| Formula | Space group | Case | Theory | Remark | Result |
|---|---|---|---|---|---|
| CdCr2Se4 spinel | - | neutral Cr vacancy, 28 atoms/cell | LDA | - | net spin moment of the cell 18.02 μB; largest spin moment on one atom 2.768 μB |
| CdZn5O6 | #156 | Cu atom occupying a Zn lattice site (site 2 of 5), substitution level 1/15 | LDA | doubtful | net spin moment of the cell 0.000 μB; largest spin moment on one atom 0.000 μB |
| LiBiF6 | #148 | neutral interstitial Li, 32 atoms/cell | LDA | - | net spin moment of the cell 0.968 μB; largest spin moment on one atom 0.183 μB |
| β-Si3N4 | - | C atom occupying a N lattice site (site 1 of 2), substitution level 1/16 | PBE+D3(BJ) | - | net spin moment of the cell 1 μB; largest spin moment on one atom 0.383 μB |
| Al2O3 | #160 | Pb atom occupying an Al lattice site (6-fold site), substitution level 1/14 | r2SCAN+rVV10 | - | net spin moment of the cell 1 μB; largest spin moment on one atom 0.251 μB |
| HfZrGe2O8 | #82 | Bi atom occupying a Ge lattice site (site 2 of 2), substitution level 1/4 | r²SCAN | - | net spin moment of the cell 1 μB; largest spin moment on one atom 0.164 μB |
| vacancy-ordered double perovskite Rb2PtCl6 | - | Ba atom occupying a Rb lattice site, substitution level 1/8 | PBEsol | doubtful | net spin moment of the cell 0.196 μB; largest spin moment on one atom 0.023 μB |
| thenardite (Na2SO4) | - | N atom occupying an O lattice site, substitution level 1/16 | PW91 | - | net spin moment of the cell 1 μB; largest spin moment on one atom 0.501 μB |
| Ga5AlPAs5 | P3m1 | Te substituting for As (site 4 of 5), 20% Te | PBE+D3(BJ) | doubtful | net spin moment of the cell 0.184 μB; largest spin moment on one atom 0.043 μB |
| CuI | #160 | Zn atom occupying a Cu lattice site (site 4 of 4), 25% Zn-doped | PBE | doubtful: the moment doesn't fit the electron count, so bands are partly filled on this k-mesh | net spin moment of the cell 0.897 μB; largest spin moment on one atom 0.518 μB |
| Sc2ZnGeO6 | #146 | F atom occupying an O lattice site (4-fold site), 16.7% F-doped | PW91 | doubtful | net spin moment of the cell 0.452 μB; largest spin moment on one atom 0.154 μB |
| beta-Ge3N4 | #176 | neutral Ge vacancy, 28 atoms/cell | PBE | - | net spin moment of the cell 4.001 μB; largest spin moment on one atom 0.642 μB |
| wurtzite GaN | - | neutral Ga vacancy, 36 atoms/cell | PBEsol | doubtful | net spin moment of the cell 3 μB |
| ScAlO3 | #155 | Zn atom occupying an Al lattice site, substitution level 1/8 | PBE | - | net spin moment of the cell 1 μB; largest spin moment on one atom 0.128 μB |
| InAlP2 | P3m1 | Pb substituting for Al, 1 in 9 | LDA | doubtful | net spin moment of the cell 0.239 μB; largest spin moment on one atom 0.037 μB |
| MgCdZn2O4 | #156 | neutral Zn vacancy (site 4 of 4), 48 atoms/cell | PBE | doubtful: the moment doesn't fit the electron count, so bands are partly filled on this k-mesh | net spin moment of the cell 1.546 μB; largest spin moment on one atom 0.307 μB |